We ran vdW-DF-C09 on the O_i^0 defect in PdPtGe (P4/nmm) (24-atom cell, μi = μi(pure element)) (remark: doubtful: it includes the strain energy of another functional's geometry) and found that its defect formation energy is -0.4 eV.
When the Zn_Se^0 defect (site 3 of 3) in ZnAl2Se3Te (P1) (35-atom cell, μi = μi(pure element)) is calculated with r2SCAN+D4 (remark: doubtful: it includes the strain energy of another functional's geometry), the defect formation energy is 3.9 eV.
When the P_i^0 defect in Ca2MnPd7P3 (I-4m2) (26-atom cell, μi = μi(pure element)) is calculated with MACE-MPA-0 (machine-learned potential), the defect formation energy is 0.3 eV.
We ran PBEsol on the Co_i^0 defect in CoAl5 (I4/mcm) (aluminum-rich, 24 atoms/cell) and found that its defect formation energy is 0.9 eV.
We ran rVV10 on the Mo_W^0 defect (site 2 of 2) in TaW2MoS8 (Cm) (24-atom cell, μi = μi(pure element)) (remark: doubtful: it relaxed to a cell whose proportions differ from the given one's by over 8%) and found that its defect formation energy is -0.2 eV.
We ran HSE06 on the Cu_i^0 defect in CuSbSnS4 (Imma) (28-atom cell, μi = μi(pure element)) (remark: doubtful: it includes the strain energy of another functional's geometry) and found that its defect formation energy is 0.4 eV.
We ran r2SCAN+SOC on the V_In^0 defect (site 5 of 5) in In12GaSn3 (P4/mmm) (32-atom cell, μi = μi(pure element)) (remark: doubtful: it includes the strain energy of another functional's geometry) and found that its defect formation energy is 0.1 eV.
We ran MACE-MPA-0 (machine-learned potential) on the V_Ge^0 defect in Sr3Ga3Ge2TaO14 (P321) (46-atom cell, μi = μi(pure element)) and found that its defect formation energy is 9.6 eV.
When a neutral Co vacancy in LiZrCoGe (F-43m) (32-atom cell, from the pure elements) is calculated with r2SCAN+rVV10, the defect formation energy is 2.1 eV.
When the V_Si^0 defect (site 7 of 11) in Ge4Si11C (Cm) (32-atom cell, μi = μi(pure element)) is calculated with LDA (remark: doubtful: it includes the strain energy of another functional's geometry), the defect formation energy is 3.0 eV.
We ran HSE06 on the V_La^0 defect (next to 7 Pt) in La4Pt3Au (Pmm2) (32-atom cell, μi = μi(pure element)) (remark: doubtful: it includes the strain energy of another functional's geometry) and found that its defect formation energy is 3.2 eV.
We ran MS1 on the Vac_V^0 defect (next to 2 C and 4 N) in Ti4V3C2N5 (P-1) (28-atom cell, μi = μi(pure element)) (remark: doubtful: it includes the strain energy of another functional's geometry) and found that its defect formation energy is 2.5 eV.
We ran SOGGA on the Al_Mo^0 defect in Ti4MoAl3 (P4/mmm) (32-atom cell, μi = μi(pure element)) (remark: doubtful: it includes the strain energy of another functional's geometry) and found that its defect formation energy is 0.2 eV.
We ran HSE06 on the V_Mg^0 defect (next to 8 Au and 6 Mg) in Mg5Au6Ga (C2/m) (24-atom cell, μi = μi(pure element)) (remark: doubtful: it includes the strain energy of another functional's geometry) and found that its defect formation energy is 1.6 eV.
When a neutral Sn vacancy (site 2 of 3) in In2Sn3S7 (P21/m) (48-atom cell, from the pure elements) is calculated with LDA (remark: doubtful: it includes the strain energy of another functional's geometry), the defect formation energy is 1.7 eV.
When the V_Zr^0 defect in K2Ag2ZrS4 (C2) (36-atom cell, μi = μi(pure element)) is calculated with PBEsol, the defect formation energy is 8.2 eV.
We ran MACE-MPA-0 (machine-learned potential) on the V_Nb^0 defect in NbWSi3C5 (P3m1) (40-atom cell, μi = μi(pure element)) and found that its defect formation energy is 4.3 eV.
We ran vdW-DF2 on the V_Al^0 defect in Hf2Ti3Al2C3 (R-3m) (40-atom cell, μi = μi(pure element)) (remark: doubtful: it includes the strain energy of another functional's geometry) and found that its defect formation energy is 2.5 eV.
When the V_As^0 defect in SrBe2PAs (I4mm) (25-atom cell, μi = μi(pure element)) is calculated with PBEsol+D3(BJ) (remark: doubtful: it includes the strain energy of another functional's geometry), the defect formation energy is 3.2 eV.
When the In_i^0 defect in In7Sn2 (P-31m) (indium-rich, 27 atoms/cell) is calculated with PET-OMAD-S (machine-learned potential), the defect formation energy is 1.3 eV.
We ran r2SCAN on a neutral Sb vacancy in Ga6PAs3Sb2 (C222) (24-atom cell, from the pure elements) and found that its defect formation energy is 3.0 eV.
When the V_Si^0 defect (site 3 of 7) in PdNi7GeSi7 (Pm) (32-atom cell, μi = μi(pure element)) is calculated with HSE06 (remark: doubtful: it includes the strain energy of another functional's geometry), the defect formation energy is 1.9 eV.
When the V_Nb^0 defect in Hf2NbCr2C5 (R3m) (40-atom cell, μi = μi(pure element)) is calculated with SevenNet-l3i5 (machine-learned potential), the defect formation energy is 5.4 eV.
We ran r2SCAN on the H_i^0 defect in In6N5As (Cm) (36-atom cell, μi = μi(pure element)) and found that its defect formation energy is 0.3 eV.